Simulation summary

1. amorphous In-Ga-Zn-O (In:Ga:Zn = 1:2:1), O atom (bonded to 1 In, 1 Ga and 1 Zn; 3.05 Å from the defect) at an O vacancy (charge +2; the missing O was bonded to 1 In and 2 Ga; nearest metals Ga at 2.0 Å, In at 2.4 Å, Ga at 3.0 Å, Ga at 3.1 Å and Ga at 3.2 Å): HSE06 on r²SCAN geometries (remark: such values missed their lab check; a learned potential made the glass) ¹⁷O NMR quadrupolar coupling parameter C_Q 5.57 MHz
2. amorphous In-Ga-Zn-O (In:Ga:Zn = 2:3:1), O atom (bonded to 2 In and 2 Ga at 2.01 to 2.39 Å), quenched, defect-free, sample ID 8: r2SCAN (remark: such values missed their lab check; a learned potential made the glass; the sign means little, as η is near 1) ¹⁷O NMR quadrupolar coupling parameter C_Q 2.15 MHz, EFG asymmetry parameter η 0.92
3. amorphous In-Ga-Zn-O (In:Ga:Zn = 1:3:6), O atom (bonded to 1 Ga and 3 Zn at 1.86 to 2.11 Å), quenched, defect-free, sample ID 8: r2SCAN (remark: such values missed their lab check; a learned potential made the glass) ¹⁷O NMR quadrupolar coupling parameter C_Q -2.23 MHz, EFG asymmetry parameter η 0.17
4. a-InZnO (In:Zn = 2:1), O atom (bonded to 3 In and 1 Zn at 1.98 to 2.22 Å), quenched, defect-free, sample ID 4: HSE06 on r²SCAN geometries (remark: such values missed their lab check; a learned potential made the glass) ¹⁷O NMR quadrupolar coupling parameter C_Q 0.60 MHz
5. a-InGaO (In:Ga = 2:1), O atom (bonded to 3 In and 1 Ga; to 3 In without the defect; 3.44 Å from the defect) at an O vacancy (charge 0; the missing O was bonded to 2 In and 2 Ga; nearest metals In at 1.7 Å, Ga at 1.7 Å, In at 2.1 Å, Ga at 2.9 Å and Ga at 3.6 Å): r2SCAN (remark: such values missed their lab check; a learned potential made the glass; includes a lasting rearrangement of the glass) ¹⁷O NMR quadrupolar coupling parameter C_Q 3.76 MHz, EFG asymmetry parameter η 0.52
6. amorphous In-Ga-Zn oxide (In:Ga:Zn = 2:1:3), O atom (bonded to 1 In and 4 Zn; to 1 In and 3 Zn without the defect; 3.33 Å from the defect) at interstitial H (charge -1; as a hydroxyl; nearest metals In at 2.3 Å, In at 2.5 Å, Zn at 2.5 Å, Zn at 2.6 Å and Zn at 2.7 Å): HSE06 on r²SCAN geometries (remark: such values missed their lab check; a learned potential made the glass; metals trap two of the electrons, and in HSE06 such forms are almost never as stable as charge +1) ¹⁷O NMR quadrupolar coupling parameter C_Q -2.07 MHz
7. a-InZnO (In:Zn = 1:5), O atom (bonded to 1 In and 2 Zn; 2.81 Å from the defect) at an O vacancy (charge 0; the missing O was bonded to 1 In and 3 Zn; nearest metals Zn at 1.7 Å, Zn at 1.7 Å, Zn at 1.7 Å, In at 2.5 Å and In at 3.4 Å): LAK on r²SCAN geometries (remark: such values missed their lab check; a learned potential made the glass) ¹⁷O NMR quadrupolar coupling parameter C_Q 3.22 MHz
8. amorphous Ga-Zn oxide (Ga:Zn = 5:1), O atom (bonded to 3 Ga; 1.85 Å from the defect) at an O vacancy (charge +2; the missing O was bonded to 3 Ga; nearest metals Ga at 1.8 Å, Ga at 1.9 Å, Ga at 2.6 Å, Ga at 3.2 Å and Ga at 3.3 Å): HSE06 on r²SCAN geometries (remark: such values missed their lab check; a learned potential made the glass; includes a lasting rearrangement of the glass) ¹⁷O NMR quadrupolar coupling parameter C_Q 5.53 MHz
9. a-GaZnO (Ga:Zn = 1:1), O atom (bonded to 2 Ga and 2 Zn; to 2 Ga and 1 Zn without the defect; 3.00 Å from the defect) at an O vacancy (charge +2; the missing O was bonded to 2 Ga and 1 Zn; nearest metals Ga at 2.0 Å, Ga at 2.1 Å, Zn at 2.1 Å, Ga at 2.2 Å and Ga at 3.2 Å): r2SCAN (remark: such values missed their lab check; a learned potential made the glass; includes a lasting rearrangement of the glass) ¹⁷O NMR quadrupolar coupling parameter C_Q 3.44 MHz, EFG asymmetry parameter η 0.38
10. a-InGaO (In:Ga = 1:1), O atom (bonded to 1 In and 2 Ga; 3.22 Å from the defect) at interstitial H (charge -1; as H on metal; nearest metals In at 1.8 Å, Ga at 2.9 Å, Ga at 3.0 Å, Ga at 3.2 Å and Ga at 3.3 Å): r2SCAN (remark: such values missed their lab check; a learned potential made the glass; usually not the lowest form at this charge) ¹⁷O NMR quadrupolar coupling parameter C_Q -5.95 MHz, EFG asymmetry parameter η 0.66
11. a-InGaO (In:Ga = 1:5), O atom (bonded to 3 Ga; 3.16 Å from the defect) at interstitial H (charge -1; as a hydroxyl; nearest metals Ga at 2.6 Å, In at 2.7 Å, Ga at 2.8 Å, Ga at 2.9 Å and Ga at 3.2 Å): HSE06 on r²SCAN geometries (remark: such values missed their lab check; a learned potential made the glass; metals trap two of the electrons, and in HSE06 such forms are almost never as stable as charge +1; includes a lasting rearrangement of the glass) ¹⁷O NMR quadrupolar coupling parameter C_Q 5.72 MHz
12. a-InGaO (In:Ga = 1:2), O atom (bonded to 2 In and 1 Ga; 3.13 Å from the defect) at an O vacancy (charge 0; the missing O was bonded to 3 In and 1 Ga; nearest metals Ga at 1.8 Å, In at 2.0 Å, In at 2.0 Å, In at 2.8 Å and In at 3.6 Å): HSE06 on r²SCAN geometries (remark: such values missed their lab check; a learned potential made the glass) ¹⁷O NMR quadrupolar coupling parameter C_Q 5.77 MHz
13. amorphous In-Ga-Zn-O (In:Ga:Zn = 4:1:1), O atom (bonded to 4 In; 3.92 Å from the defect) (the higher in coupling of 2 such) at two interstitial H from a split H2 (charge 0; as one H on metal and a hydroxyl; the metals nearest to either H are In at 1.8 Å, In at 2.6 Å, In at 2.6 Å, In at 2.6 Å and In at 2.7 Å): LAK on r²SCAN geometries (remark: such values missed their lab check; a learned potential made the glass) ¹⁷O NMR quadrupolar coupling parameter C_Q 2.52 MHz
14. amorphous In-Ga-Zn-O (In:Ga:Zn = 3:1:1), O atom (bonded to 1 In, 1 Ga and 2 Zn; to 1 In, 1 Ga and 1 Zn without the defect; 3.18 Å from the defect) at interstitial H (charge +1; as a hydroxyl; nearest metals Ga at 2.4 Å, In at 2.6 Å, In at 2.7 Å, Zn at 2.8 Å and In at 3.0 Å): LAK on r²SCAN geometries (remark: such values missed their lab check; a learned potential made the glass) ¹⁷O NMR quadrupolar coupling parameter C_Q -3.72 MHz
15. Ga2O3 in the amorphous state, O atom (bonded to 3 Ga; 2.28 Å from the defect) at interstitial H (charge -1; as H on metal; nearest metals Ga at 1.6 Å, Ga at 1.8 Å, Ga at 2.8 Å, Ga at 2.8 Å and Ga at 3.0 Å): LAK on r²SCAN geometries (remark: such values missed their lab check; a learned potential made the glass; usually not the lowest form at this charge; includes a lasting rearrangement of the glass) ¹⁷O NMR quadrupolar coupling parameter C_Q 3.84 MHz
16. amorphous Ga-Zn oxide (Ga:Zn = 1:5), O atom (bonded to 4 Zn; 2.82 Å from the defect) at interstitial H (charge -1; as H on metal; nearest metals Zn at 1.6 Å, Zn at 1.8 Å, Zn at 3.0 Å, Zn at 3.0 Å and Zn at 3.2 Å): HSE06 on r²SCAN geometries (remark: such values missed their lab check; a learned potential made the glass; usually not the lowest form at this charge) ¹⁷O NMR quadrupolar coupling parameter C_Q -3.15 MHz